Simulation summary

At the HSE06 hybrid DFT level, a neutral native hafnium interstitial in ScHfCu in #107 (27-atom cell, from the pure elements) (remark: doubtful: it includes the strain energy of another functional's geometry) shows an E_form of 3.20 eV.
According to r2SCAN meta-GGA, Ir₂AuZn₃ in #10 has a density of states within about 0.4 eV of the Fermi energy of 0.205 states/eV per atom, a Hill-averaged shear modulus GH of 78.27 GPa, a polycrystalline Young's modulus (Hill) of 207.5 GPa, a ν_VRH of 0.326, a longitudinal wave speed cL in a polycrystal of 4.449 km s⁻¹ and an aggregate shear-wave velocity VS of 2.263 km s⁻¹.
According to r2SCAN meta-GGA, the HfNiGe(112̄0) surface in #186 (8.1 Å film) has a workfunction of 4.30 eV.
At the HSE06 hybrid DFT level, Sc2Hf3ZrAl6 in Imm2 shows a theoretical band gap of 0.00 eV.